{"compound": "monoclinic ZrO2", "system": "N-on-O substitution neighboring an Y-on-Zr substitution, charge +3, spin 1/2, on the O site with 3 Zr at a mean 2.09 Å, about C1 symmetry, nucleus: Zr with 6 O at 2.07 to 2.20 Å and 1 N at 2.42 Å, 2.42 Å from the atom with the most spin", "method": "hybrid DFT (HSE06)", "quadrupole coupling eQVzz/h of ⁹¹Zr [MHz]": -48.6, "field-gradient asymmetry η": 0.24, "net spin on the atom (in its Voronoi cell) [electrons]": -0.004, "net s spin on the atom (in its PAW sphere) [electrons]": -0.001, "net p spin on the atom (in its PAW sphere) [electrons]": -0.001, "net d spin on the atom (in its PAW sphere) [electrons]": -0.003}